Calculated properties

At the r²SCAN shifted to the HSE06 gap level, IrBaNaH6 (F-43m) shows a threshold energy for direct absorption of 10 per micrometer of 5.40 eV, an absorption coefficient at 589 nm from direct transitions of 0.00 per μm and an ideal solar cell efficiency η (thickness L = 0.5 μm, direct absorption) of 0.0 %.

At the DFT (r2SCAN) level, Al2GaPtCa (I4mm) shows a density of states at the Fermi energy of 0.37 per eV per atom.

According to DFT (r2SCAN), Ir2La3Ge4 (C2/m) has a density of states at the Fermi energy of 0.58 per eV per atom.

According to DFT (r2SCAN), Cu2V3 (I4/mmm) has a reflectivity for light of wavelength 450 nm of 57 %, a reflectivity for light of wavelength 550 nm of 58 %, a reflectivity for light of wavelength 633 nm of 58 % and a reflectivity for light of wavelength 650 nm of 58 %.